DFT results

1. Sc2RuRh (#225), (311) facet: r2SCAN E_vac − EF 3.5 eV
2. perovskite ScVO3: HSE06 volume 10 Å3/atom
3. Ti2Sn3O10 (#113): HSE06 volume 11 Å3/atom
4. wurtz-stannite Cu2HgSiS4: HSE06 with spin-orbit coupling where it matters, averaged at 300 K, over all directions HSE06 mean hole effective mass mh* 1.05 m_e
5. Sc2TiO5 (Pnma): r2SCAN enthalpy of formation -3.6 eV per atom
6. RuIr2Si2 (#187): r2SCAN enthalpy of formation -0.2 eV per atom
7. In23Se28 (#8), (10-1) facet: r2SCAN+rVV10 surface energy γ 0.4 J/m²
8. Sc2VIr5B2 (P4/mbm), (111) surface: r2SCAN surface energy γ 2.4 J/m²